rev-vdW-DF2 run on monoclinic CsAuZnTeSe (C2/m, monoclinic) finished: mixing energy relative to CsAuZnSe₂ and CsAuZnTe₂ in the Cmme structure = 7.938 meV/atom